* (2×2)-O/Ru(0001) (0.25 ML, hcp hollow), surface Ru atom (bonded to O and 9 Ru, and to 2 C and Co of the adsorbate; 1.0 Å below the adsorbate-free surface's top heavy atom; one of 3 alike) beside intact adsorbed Co(CO)3(NO), at a coverage of 0.99/nm²: r2SCAN on r2SCAN+rVV10 geometries Bader charge of Ru (ground state) 0.37 e, Bader charge of Ru (with the core hole, counting its charge) 0.04 e